| compound | space group | method | remark | result |
|---|---|---|---|---|
| LaHBr₂ | P6₃/mmc, #194 | r2SCAN+rVV10 | - | bandgap pressure coefficient αP -69.9 meV/GPa; calculated derivative of the band gap with respect to ln V 1.49 eV; calculated volume deformation potential of the minimum direct band gap 1.49 eV; B 21.3 GPa |
| BaMg₄Ge₂Si | P4/mmm, #123 | r2SCAN | - | 450 nm reflectance 55 %; 550 nm reflectance 52 %; 633 nm reflectance 48 %; 650 nm reflectance 48 % |
| rock-salt strontium polonide | - | HSE06 | - | calculated smallest direct band-gap energy Eg,dir 2.41 eV; calculated Eg^SOC 1.37 eV; calculated direct band gap with SOC 1.58 eV |
| BaMgPt2In | I-4m2 | r2SCAN | - | unscreened Drude plasma frequency ħω_p 4.70 eV; smallest principal value of unscreened ħω_p 4.62 eV; position of the lowest plasmon resonance 10.99 eV; negative of the ratio of the real to the imaginary part of the permittivity at 633 nm 0.44; total solar absorptance of an opaque surface 40 %; fraction of daylight transmitted by a 10-nm-thick film 43 % |
| SrMg₅Cu₂ | Immm, #71 | r2SCAN | - | ρ × λ (worst axis) 13.2 ×10⁻¹⁶ Ω m² |
| SnSbSe₄ | P2/m, #10 | r2SCAN+rVV10 | - | Sn 5s orbital occupancy per atom 1.3; centroid of the occupied Sn 5s PDOS (EF = 0) -8.16 eV; Sn 5p orbital occupancy per atom 2.1; Sb 5s orbital occupancy per atom 1.7; centroid of the occupied Sb 5s PDOS (EF = 0) -9.25 eV; Sb 5p orbital occupancy per atom 2.5 |
| Li₃Cu₃Ta₂S₈ | I222, #23 | r2SCAN | - | conduction-band effective mass 2.80 m_e |
| BaPtCuAl | R3m, #160 | r2SCAN | metallic, and in good metals electrons carry most of the heat | Pugh ratio (K/G) 2.75; speed of sound (longitudinal) 3.59 km s⁻¹; shear wave velocity 1.77 km s⁻¹; average acoustic velocity 1.99 km s⁻¹; characteristic Debye temperature Θ 207 K; minimum lattice contribution to the thermal conductivity 0.48 W/(m K) |
| Rb2TcBr2Cl4 | I4/mmm | HSE06 | - | calculated smallest direct band-gap energy Eg,dir 3.09 eV |
| Ba2CuIn3 | Cm | r2SCAN | - | B 30.6 GPa |
| Ba₄Au₃In | Pmm2, #25 | r2SCAN | - | unscreened Drude plasma frequency ħω_p 2.91 eV; smallest principal value of unscreened ħω_p 1.58 eV; position of the lowest plasmon resonance 7.26 eV; negative of the ratio of the real to the imaginary part of the permittivity at 633 nm 0.56; total solar absorptance of an opaque surface 45 %; fraction of daylight transmitted by a 10-nm-thick film 53 % |
| UBi₂ (uranium dibismuthide) | P4/nmm, #129 | r2SCAN+rVV10 | - | ρ × λ (worst axis) 91.2 ×10⁻¹⁶ Ω m² |
| FeSeCl₇ | P1, #1 | r2SCAN+U+rVV10 | - | E_form -0.69 eV per atom |
| CuNb2O6 | C2/m | r2SCAN | - | electron effective mass mn* (density of states) 4.6 m_e; effective density of states in the conduction band at 300 K 2.5e+20 cm^-3; gap to the next-higher conduction band in the same spin channel 2.28 eV; effective mass of holes 8.3 m_e; hole density-of-states effective mass 6.6 m_e; valence band effective density of states Nv at 300 K 4.3e+20 cm^-3 |
| SrBiO₃ | R3, #146 | r2SCAN | - | C15 4.6 GPa |
| RbMn(SO₄)₂ | C2/m, #12 | r2SCAN + SOC | - | magnetocrystalline anisotropy K 0.65 MJ/m³; magnetocrystalline anisotropy energy 0.72 meV per magnetic atom |